First-principles data

1. orthorhombic Th₃Ru (space group Cmcm): DFT (r2SCAN) bulk modulus B 69 GPa
2. hexagonal CsCd(NO₃)Br₂ (space group P6₃/mmc): r²SCAN+rVV10 formation energy -1.06 eV/atom